Computed values

Ca3Rh2Sb3 (Cmcm)
functional: r2SCAN meta-GGA
mean Bader charge (Ca): 1.39 e
mean Bader charge (Rh): -1.05 e
mean Bader charge (Sb): -0.69 e

Y8ZnAs3Te4 (R-3m)
functional: r²SCAN+rVV10
computed band gap: 0.00 eV